DFT results

formula	symmetry	case	method	remark	result
LaAl₂C₂	P3̄m1	(101̄1) face, 11.0 Å film	vdW-DF3-opt1	doubtful: it includes the strain energy of another functional's geometry	surface formation energy 1.53 J/m2
KMgSbCl6	P312	Ge substituting for Sb, 16.7% Ge	AM05	-	M_tot per cell 1 μ_B; largest local magnetic moment (spin contribution) 0.278 μ_B